Calculated properties

IrPdGe (P4/nmm), Zn_Pd, 1-in-8 replacement | PBEsol | ΔE_sub -0.44 eV